Calculated properties

a zinc orthotitanate(110) slab in I4̄2d was studied in band alignment (HSE06, as a correction to r²SCAN+rVV10) (remark: about 1.4 eV more on a face of like energy), where its lowest carrier injection barrier from CdTe calculated with the HSE06 hybrid functional equals -0.25 eV and its ΔEc relative to CdTe (HSE06, most stable surface) equals -0.25 eV. a B3 zinc oxide(110) slab was studied in band alignment (HSE06, as a correction to r²SCAN+rVV10), where its lowest carrier injection barrier from CdTe calculated with the HSE06 hybrid functional equals -0.40 eV, its Ev(CdTe) − Ev (HSE06, lowest-energy facet) equals 1.24 eV and its ΔEc relative to CdTe (HSE06, most stable surface) equals -0.40 eV.